With HSE06 on r²SCAN+rVV10 geometries, we obtain for AbC AcB-stacked antiparallel bilayer SnS2 (εxx = εyy = -2%, atomic planes listed from the bottom, A/B/C for anions and a/b/c for cations) (remark: not checked against measurements) an average electrostatic potential at the top-layer atoms relative to the bottom-layer atoms of 1.6 mV.